amorphous SiO2 film surface with an areal OH density of 4.1/nm², reaction Si(nBu)(OH)3 → C4H11O3Si* + H* (by O-H scission, opening one of the surface's Si-O bonds; Si(nBu)(OH)3 = butyltrihydroxysilane), 1.45 nm² cell, gas at 10 Pa; transition-state theory on optB88-vdW//r2SCAN+rVV10 (remark: r2SCAN+rVV10 missed its lab check on sticking probabilities; one patch of a glass that a learned potential made; the slab has a lower form); Arrhenius activation energy of the reaction from the adsorbed state at 250 °C 0.97 eV; log10 of the forward rate constant from the adsorbed state (s⁻¹) at 250 °C 4.0; log10 of the back-reaction rate constant in s⁻¹ at 250 °C 2.1; log10 of forward reaction events per site per second at 250 °C, disregarding the reverse reaction 2.4